Formula, Space group, Functional, Shortest interatomic distance between layers [Å]
tungsten(IV) selenide (WSe₂), C2/m, r²SCAN+rVV10, 3.77
V₃SCl₇, Cm, r²SCAN+U+rVV10, 3.57
InSe3, P1, r²SCAN+rVV10, 3.28
Si₂Te, Cmcm, r²SCAN+rVV10, 4.03
BaSr3Pd, Cmc21, r²SCAN+rVV10, 4.42
Mn₃TeS₈, R-3m, r²SCAN+rVV10, 3.53
MoF4, P1, r²SCAN+U+rVV10, 2.73
MnZrSe₄, P2/m, r²SCAN+rVV10, 3.66
FeTa₂Se₅, Cmcm, r²SCAN+rVV10, 3.66
Zr3TiTe20, Amm2, r²SCAN+rVV10, 4.17
NiCo2Nb4Se12, C2/m, r²SCAN+rVV10, 3.48
MnHfSe₄, P2/m, r²SCAN+rVV10, 3.68
Cu₂O(SeO₃)₂, Pba2, r²SCAN+rVV10, 2.70
C₁₄H₁₄N₂Na₂O₅, Pc, r²SCAN+rVV10, 2.23
C₄H₈AgNO₂S, P2₁2₁2₁, r²SCAN+rVV10, 2.12